According to LDA+SOC, 2H-CuAlO2 (space group P63/mmc) has a calculated largest spacing between adjacent energy levels near the Fermi level of 2.012 eV and a calculated E_LUMO − E_HOMO of 2.012 eV.